Crystal & Symmetry & Method & Remark & Energy relative to the composition-weighted average of VSe2 and CrSe2 in their P-3m1 forms [meV atom⁻¹] \\
\hline
VCrSe4 & P2/m & HSE06 & doubtful: it includes the strain energy of another functional's geometry & -14.83 \\